Simulation summary

[HSE06-D3//r²SCAN+rVV10] tBuNH2 adsorbed on amorphous SiO2 with 4.1 OH per nm², coverage 0.69 per nm², intact (remark: the same calculation in r2SCAN+rVV10 missed its lab check; one small patch, and a learned potential made the glass; the surface is metastable, as it has a lower form; at best metastable, as a reacted form is lower in r2SCAN+rVV10): adsorption energy (negative if bound) = -1.27 eV